Simulation summary

Ag3NbTe4 (space group P-43m)
functional: r2SCAN+rVV10
density: 6.04 g/cm³
energy above competing phases: 9 meV/atom
cohesive energy: 3.54 eV/atom

BaPtSi (space group P213)
functional: DFT (r2SCAN)
root-mean-square Fermi velocity: 5.33 10⁵ m/s